First-principles data

Q: What does HSE06 on r2SCAN geometries give for an O atom (bonded to 1 Ga and 2 Zn; to 1 Ga and 3 Zn without the defect; 2.72 Å from the defect) at an O vacancy holding one H (charge -1; as H on metal; the missing O was bonded to 2 In and 1 Ga; nearest metals Zn at 1.5 Å, In at 1.9 Å, Zn at 2.1 Å, Zn at 2.6 Å and Ga at 3.0 Å) in melt-quenched amorphous InGaZnO4 (quench rate 270 K/ps) (remark: such values missed their lab check; a learned potential made the glass; metals trap two of the electrons, and in HSE06 such forms are almost never as stable as charge +1; includes a lasting rearrangement of the glass)?
A: The electric quadrupole coupling constant C_Q of the O-17 nucleus is 5.53 MHz.